Within the study of doping limits (r2SCAN, against HSE06's band edges), orthorhombic Cu3AsS4 is found to have an upper limit of the Fermi level under n-type doping, measured down from the CBM of 0.355 eV and a p-type dopability limit above the valence band edge of -1.14 eV.
Within the study of doping limits (r2SCAN+rVV10, against HSE06's band edges), wurtsalt ZnZrN2 [P3m1] is found to have an upper limit of the Fermi level under n-type doping, measured down from the CBM of 1.03 eV and a p-type dopability limit above the valence band edge of 1.12 eV.
ordered Ge0.5Si0.5S2 [I-4, #82] was studied in the study of doping limits (r2SCAN, against HSE06's band edges), where its upper limit of the Fermi level under n-type doping, measured down from the CBM equals 0.375 eV and its p-type dopability limit above the valence band edge equals 0.20 eV.
Within the study of doping limits (r2SCAN+rVV10, against HSE06's band edges), Ag2 Cd1 Ge1 Se2 Te2 [C2, #5] is found to have an upper limit of the Fermi level under n-type doping, measured down from the CBM of 0.26 eV, a p-type dopability limit above the valence band edge of 0.21 eV and a doping limit (lesser of n-type and p-type) of 0.21 eV.
Ag1 Cu1 Ga2 Se2 Te2 [C2, #5] was studied in the study of doping limits (r2SCAN+rVV10, against HSE06's band edges), where its upper limit of the Fermi level under n-type doping, measured down from the CBM equals 0.57 eV and its p-type dopability limit above the valence band edge equals -0.10 eV.
CaSnO3 [Pnma] was studied in the study of doping limits (r2SCAN, against HSE06's band edges), where its upper limit of the Fermi level under n-type doping, measured down from the CBM equals -0.32 eV and its p-type dopability limit above the valence band edge equals 1.48 eV.
Within the study of doping limits (r2SCAN, against HSE06's band edges), Bi1 Mg3 Sb1 [P3m1, #156] is found to have an upper limit of the Fermi level under n-type doping, measured down from the CBM of -0.374 eV.
Within the study of doping limits (r2SCAN, against HSE06's band edges), ordered CuBSe0.5S1.5 [C2, #5] is found to have an upper limit of the Fermi level under n-type doping, measured down from the CBM of 1.68 eV, a p-type dopability limit above the valence band edge of -0.70 eV and a higher of the two doping limits, each measured into the gap from its band edge of 1.68 eV.
Ag1 Al1 S1 Te1 [Cc, #9] was studied in the study of doping limits (r2SCAN+rVV10, against HSE06's band edges), where its upper limit of the Fermi level under n-type doping, measured down from the CBM equals 1.15 eV and its p-type dopability limit above the valence band edge equals 0.14 eV.
Within the study of doping limits (r2SCAN+rVV10, against HSE06's band edges), KZnP [P63/mmc] is found to have an upper limit of the Fermi level under n-type doping, measured down from the CBM of -0.29 eV, a p-type dopability limit above the valence band edge of -0.88 eV and a higher of the two doping limits, each measured into the gap from its band edge of -0.29 eV.
Within the study of doping limits (r2SCAN, against HSE06's band edges), Ba6 O8 Zr1 [Fm-3m, #225] is found to have an upper limit of the Fermi level under n-type doping, measured down from the CBM of -0.31 eV and a p-type dopability limit above the valence band edge of 1.04 eV.
O2 Pb1 Rb2 [P-1, #2] was studied in the study of doping limits (r2SCAN, against HSE06's band edges), where its upper limit of the Fermi level under n-type doping, measured down from the CBM equals -0.16 eV.
AgCdAlS3 [Cm] was studied in the study of doping limits (r2SCAN+rVV10, against HSE06's band edges), where its upper limit of the Fermi level under n-type doping, measured down from the CBM equals 0.59 eV and its p-type dopability limit above the valence band edge equals 0.26 eV.
Within the study of doping limits (r2SCAN, against HSE06's band edges), ordered Ge0.5Si0.5O2 [P3121, #152] is found to have an upper limit of the Fermi level under n-type doping, measured down from the CBM of 0.18 eV.
Within the study of doping limits (r2SCAN, against HSE06's band edges), CaPo [Fm-3m] is found to have an upper limit of the Fermi level under n-type doping, measured down from the CBM of -0.82 eV and a p-type dopability limit above the valence band edge of -0.54 eV.
ordered PbZr0.4Ti0.6O3 [Pmm2, #25] was studied in the study of doping limits (r2SCAN, against HSE06's band edges), where its upper limit of the Fermi level under n-type doping, measured down from the CBM equals 1.07 eV and its p-type dopability limit above the valence band edge equals 0.80 eV.
MoTeSe [P-3m1] was studied in the study of doping limits (r2SCAN+rVV10, against HSE06's band edges), where its upper limit of the Fermi level under n-type doping, measured down from the CBM equals -0.90 eV and its p-type dopability limit above the valence band edge equals -1.14 eV.
Within the study of doping limits (r2SCAN, against HSE06's band edges), As3 Ga5 Te3 [Pmm2, #25] is found to have an upper limit of the Fermi level under n-type doping, measured down from the CBM of 0.06 eV, a p-type dopability limit above the valence band edge of -0.74 eV and a doping limit (lesser of n-type and p-type) of -0.74 eV.
Within the study of doping limits (r2SCAN, against HSE06's band edges), MgCdTe2 [P-4m2] is found to have an upper limit of the Fermi level under n-type doping, measured down from the CBM of -0.08 eV, a p-type dopability limit above the valence band edge of 0.09 eV and a higher of the two doping limits, each measured into the gap from its band edge of 0.09 eV.
pyrite-type MgSe2 [Pa-3, #205] was studied in the study of doping limits (r2SCAN+rVV10, against HSE06's band edges), where its upper limit of the Fermi level under n-type doping, measured down from the CBM equals 0.79 eV and its p-type dopability limit above the valence band edge equals -0.12 eV.
Ag2HgSnTe4 [I-42m] was studied in the study of doping limits (r2SCAN, against HSE06's band edges), where its upper limit of the Fermi level under n-type doping, measured down from the CBM equals -0.24 eV and its p-type dopability limit above the valence band edge equals 0.00 eV.
Within the study of doping limits (r2SCAN, against HSE06's band edges), Cd1 Hg2 Se3 [Cc, #9] is found to have an upper limit of the Fermi level under n-type doping, measured down from the CBM of -0.971 eV and a p-type dopability limit above the valence band edge of 0.01 eV.
beta-Zr2N2S was studied in the study of doping limits (r2SCAN, against HSE06's band edges), where its upper limit of the Fermi level under n-type doping, measured down from the CBM equals -1.38 eV and its p-type dopability limit above the valence band edge equals 0.10 eV.
Within the study of doping limits (r2SCAN+rVV10, against HSE06's band edges), Tl2Sn2S5 [C2/c] is found to have an upper limit of the Fermi level under n-type doping, measured down from the CBM of 0.20 eV, a p-type dopability limit above the valence band edge of 0.31 eV and a higher of the two doping limits, each measured into the gap from its band edge of 0.31 eV.